r2SCAN+rVV10//rev-vdW-DF2 predicts that the reaction SiH2F* → SiH2* + F* on Si-terminated tetragonal MoSi2(112) (remark: not checked against measurements) has a reaction energy (each species adsorbed separately) of -0.56 eV.
HSE06 on r2SCAN geometries gives 4H-SiC:N (P63mc, [N] = 3.0×10²¹ cm⁻³, 6.25% of Si sites) (periodic supercell, dopant charge state q = 0, k site next to 4 C, undoped r2SCAN cell parameters, site point group Cs, SOC not included) (remark: not checked against measurements; another form is close in energy, and other methods may prefer it) a calculated gap between the doped cell's filled and empty bands (at the sampled k-points) of 0.745 eV.
rev-vdW-DF2 predicts that CCHCH2CO(ads) → CCHCHCO(ads) + H(ads) on the Ru(0001) surface (remark: not checked against measurements) has a reaction energy (each species adsorbed separately) of -0.45 eV.
r²SCAN gives one iodine atom captured by a single vacancy in W (Im-3m) (iodine with 14 W in its first coordination shell) (remark: rough, from a coarse k-mesh) a relaxation volume of 4.4 Å³.
GGA-PBEsol gives theta-CuGa2 (remark: not checked against measurements) a product ρλ of resistivity and mean free path (constant mean free path, along a) of 8.78 ×10⁻¹⁶ Ω m², a product ρλ of resistivity and mean free path (constant mean free path, along c) of 12.0 ×10⁻¹⁶ Ω m² and a product ρλ of resistivity and mean free path (constant mean free path, averaged over directions) of 9.65 ×10⁻¹⁶ Ω m².
harmonic transition-state theory on RPBE//rev-vdW-DF2 gives the surface reaction MoO2F2(ads) + H(ads) → MoO2F(ads) + HF(ads) on Mo(110) (remark: only an estimate, as no saddle converged) a log10 of the forward rate constant in s⁻¹ (200 °C, per site at unit coverages) of -5.7, a log10 of the forward rate constant in s⁻¹ (300 °C, per site at unit coverages) of -2.1, a log10 of the forward rate constant in s⁻¹ (400 °C, per site at unit coverages) of 0.5 and a log10 of the backward rate constant in s⁻¹ (300 °C, per site at unit coverages) of 7.6.
HSE gives La on Ti's site in a stack of monoclinic HfO2(010) between TiN(001) electrodes (1.0 Å from the electrode's outer plane at interface 1, at a site bonded to 5 N + 1 O, 9.4×10¹³ per cm²) (remark: one site in one model; includes a wider rearrangement of the stack; only its sign was checked against measurements) a shift of the electron barrier (positive if the effective work function rises) of -0.14 eV.
GGA-PBEsol gives the surface step with line direction [001] on the (110) plane of Ag (Fm-3m) (non-reconstructed (650) vicinal slab, 1 ML step height, 15.8 Å terrace width) (remark: rough, as it depends on the slab's thickness; such dipoles came out smaller than the few measured ones) a step dipole moment per period (positive if it lowers the work function) of 0.057 D.
HSE06-D3(BJ)//r2SCAN+rVV10 predicts that the reaction O-H* + SiMe2(nOct)(NMe2) → O-SiMe2(nOct)* + HNMe2 (SiMe2(nOct)(NMe2) = (dimethylamino)dimethyl(octyl)silane) on a-Al2O3 slab with 7.2 surface OH per nm² (2.22 nm² supercell) (remark: not checked against measurements; one patch of a glass that a learned potential made; the slab has a lower form) has a reaction energy (from the separated reactants to the adsorbed products) of -1.72 eV, a reaction energy (from the separated reactants to the separated products) of -1.22 eV, a reaction energy (from the separated reactants to the separated products, with the surface annealed) of -1.41 eV and a desorption energy of the gaseous product of 0.51 eV.
RPBE at r2SCAN's lattice gives a V_Si-H_i pair in 4H-SiC (4H polytype, charge state -3, point group Cs) (remark: further local modes may be missing) a bond length H-C (at the defect) of 1.107 Å.
HSE06 on r2SCAN geometries gives an O atom (neighbours Zn at 1.95 Å (which has 4 O), Zn at 2.02 Å (3 O), Zn at 2.05 Å (4 O), Zn at 2.08 Å (4 O); 3.32 Å from the defect) at an O vacancy (charge +1; the missing O was bonded to 4 Zn; nearest metals Zn at 1.8 Å, Zn at 2.0 Å, Zn at 2.2 Å, Zn at 2.7 Å and Zn at 3.6 Å) in amorphous Ga-Zn-O with Ga:Zn = 1:5 (remark: a learned potential made the glass; this form is never the stable one in HSE06) a net s spin on the atom (in its PAW sphere) of 0.003 electrons and a net p spin on the atom (in its PAW sphere) of 0.029 electrons.
harmonic transition-state theory on RPBE//rev-vdW-DF2 predicts that SiIN(CH3)2(ads) → N(CH3)2(ads) + SiI(ads) on TaSi2(10-12) with Si termination has a log10 of the forward rate constant in s⁻¹ (200 °C) of 9.9, a log10 of the forward rate constant in s⁻¹ (300 °C) of 10.5, a log10 of the forward rate constant in s⁻¹ (400 °C) of 11.0 and a log10 of the backward rate constant in s⁻¹ (300 °C, per site at unit coverages) of 8.1.